DFT results

At the PBEsol+D3 level, CdMgSSe(010) surface in Pmc2_1 (21.5 Å thick film) shows an E_vac − E_VBM of 6.0 eV. According to mBEEF, N substituting for O (2-fold site) in KLiSO4 in P63 (1 in 24) (remark: doubtful: it includes the strain energy of another functional's geometry) has a substitutional energy of 5.4 eV. At the vdW-DF3-opt1 level, In4Sc4Y5(101) surface in I4/m (13.2 Å thick film) shows a density of states N(E) averaged over approximately EF ± 0.2 eV of 1.267 states/eV per atom. At the r2SCAN level, a Ge substitutional on Si (Ge_Si) in Hf4SiN2 in Cmcm (site fraction 1/4) shows a substitutional energy of 0.2 eV. According to r2SCAN, an Al substitutional on Mg (Al_Mg) (11-fold site) in CuAg2Mg4 in R-3m (site fraction 1/16) has a unit-cell parameter a of 4.573 Å, a c of 21.76 Å, a mean dopant-site bond length (CN = 11) of 2.952 Å and an atomic volume change ΔΩ/Ω0 of -1.168 %. At the rev-vdW-DF2 level, GaAlRu8TaZr5 in P2/m (remark: doubtful: it includes the strain energy of another functional's geometry) shows a formation energy of -0.6 eV atom⁻¹. According to r²SCAN+SOC, GaInP2(010) surface in Cm (4.0 Å thick film) has an EA of 3.6 eV. At the HSE06 level, AlRbPH(11-20) surface in P6_3mc (4.0 Å thick film) shows an E_vac − E_VBM of 4.1 eV. According to r2SCAN, a P substitutional on Se (P_Se) (next to 3 Pt) in PtSn3S6Se2 in P3m1 (site fraction 1/6) has a calculated energy separation between the highest filled and lowest empty states of 0.109 eV. At the PBEsol level, Pt3W2ReHf6 in Cmmm shows an average volume per atom of 18 A^3/atom. According to optPBE-vdW, a Co substitutional on Ta (Co_Ta) in TaTe4 in Cccm (site fraction 1/8) (remark: doubtful: it includes the strain energy of another functional's geometry) has a substitutional energy of 1.7 eV. According to r²SCAN+rVV10, a Sn substitutional on As (Sn_As) (site 1 of 3) in Al6PAs5 in C222 (site fraction 1/10) has a substitutional energy of 2.7 eV. At the PBEsol level, the (100) surface of BaMgAg in I4/mmm (4.7 Å film) shows a work function φ of 2.6 eV. According to HISS, α-AlNaH4 has a calculated lowest direct band-gap energy E_dir of 6.512 eV. Experiment gives bulk TaSe2 (2H, P63/mmc) a band gap of 0 eV (a metal, no gap). According to HSEsol+SOC, a nanosheet of TaSe2 in Cmce (2 monolayers) has a calculated electronic band gap of 0.0 eV. According to r²SCAN+D4, B3NPAs(010) surface in Cm (5.9 Å thick film) has a surface energy per unit area of 0.3 J/m². According to PBEsol, Ru6Ge2Si in P-62m has a density of states N(E) averaged over approximately EF ± 0.4 eV of 1.181 states/eV per atom. At the HSE06 level, Ag8Pd(100) surface in I4/mmm (8.6 Å thick film) (remark: doubtful: it includes the strain energy of another functional's geometry) shows a surface energy per unit area of 1.0 J/m². At the SevenNet-l3i5 (machine-learned potential) level, Eu4NiPtCu2Al8 in Cm shows an average volume per atom of 20 A^3/atom. At the r2SCAN level, MnAuCs2Br6 in I4/mmm shows a formation energy of -1.4 eV atom⁻¹. At the r2SCAN level, an As substitutional on C (As_C) in H3Sn2PCO3Cl2 in P-1 (site fraction 1/4) shows a total spin magnetic moment of the cell of 1 μB and a maximum site-projected spin moment of 0.163 μB. According to PBEsol, a Ge substitutional on Al (Ge_Al) (site 2 of 3) in Al3GaInP5 in P1 (site fraction 1/12) (remark: doubtful) has a substitutional energy of 1.8 eV. According to HSE06, TiSbTe in C2/m (remark: doubtful: the average over energy may be far from the value at the Fermi level itself, and can even change the other way) has a density of states N(E) averaged over approximately EF ± 0.4 eV of 0.172 states/eV per atom. At the vdW-DF2 level, AlVO3(100) surface in P2_1/m (4.9 Å thick film) (remark: not the ground state) shows an EA of 4.5 eV.